{"formula": "carborundum (SiC)", "sg": "I-4", "xc": "PBE0", "calculated Eg^dir [eV]": 2.812, "experiment": "SiC (3C, F-43m): smallest direct gap 5.8 eV (X5v-X1c critical point transition, assigned with band calculation, reflectivity)"}
{"formula": "TiRuO4", "sg": "C2/m", "xc": "r²SCAN", "density ρ [g/cm^3]": 4.767, "⟨dNN⟩ [Å]": 1.878, "lattice parameter a [Å]": 12.40, "unit-cell parameter b [Å]": 3.877, "cell parameter along the c axis [Å]": 6.476, "angle β between the conventional lattice vectors a and c [degrees]": 107.6}
{"formula": "C10H14N4O3", "sg": "P-1", "case": "at 2 gigapascals", "xc": "PBEsol+D3(BJ)", "calculated bandgap [eV]": 2.22}
{"formula": "KSrAs", "sg": "P4/nmm", "xc": "r²SCAN", "mean atomic volume [Å³/atom]": 38.2}
{"formula": "CaInSbSe", "sg": "R3m", "xc": "PBEsol", "K0 [GPa]": 37}
{"formula": "C2H12F6N6Ti", "sg": "C2/m", "xc": "r2SCAN+D3(BJ)", "heat of formation [eV atom⁻¹]": -1.23}
{"formula": "WNi2Ga", "sg": "P4/mmm", "xc": "r²SCAN", "C13 [GPa]": 191.3, "C33 [GPa]": 253.2, "C44 [GPa]": 138.8, "ν (Hill average)": 0.326, "isotropic aggregate VP [km s⁻¹]": 5.245, "polycrystalline transverse sound velocity [km s⁻¹]": 2.663}
{"formula": "AuS2Cl", "sg": "C2221", "case": "+1% uniaxial strain along [100], other dimensions held", "xc": "rev-vdW-DF2", "electron band mass [m₀]": 0.49}
{"formula": "FePt6Ni", "sg": "P4/mmm", "case": "+2% (001) biaxial strain, out-of-plane dimension fixed", "xc": "PBEsol", "magnetic moment per atom [Bohr magnetons per atom]": 0.62}
{"formula": "cesium monoxide (Cs2O)", "sg": "R-3m", "xc": "PBEsol", "density ρ [g/cm^3]": 4.602, "⟨dNN⟩ [Å]": 2.811, "lattice parameter a [Å]": 4.108, "cell parameter along the c axis [Å]": 41.74, "mean bond length between the Cs site and its 3 nearest neighbours [Å]": 2.811, "experiment": "Cs2O (hexagonal, R-3m): density 4.65 g/cm³ (298 K)"}
{"formula": "HfPt4Se7Te3", "sg": "P3m1", "xc": "r2SCAN+rVV10", "density of states within about 0.4 eV of the Fermi energy [states/eV per atom]": 0.262}
{"formula": "Ba2Li4Sn2SeS5Te2", "sg": "Cm", "xc": "PET-OMat-S+D3(BJ) (machine-learned potential)", "remark": "without LO-TO splitting", "ω_max(Γ) [cm^-1]": 387}